Computed values

Sc₄ZnC₂Sb [P6̄m2, No. 187] was studied in r2SCAN meta-GGA, where its computed VBM–CBM gap equals 0.00 eV.
Rb₇SmFe₆O₂(PO₄)₈ [P1̄, No. 2] was studied in HSE06 hybrid DFT (remark: 4f levels left out), where its computed VBM–CBM gap equals 3.70 eV.